Calculated properties

formula, symmetry, theory, net magnetic moment [μB/atom]
monoclinic Rb3Tl2PuO6, C2/m, r2SCAN, 0.08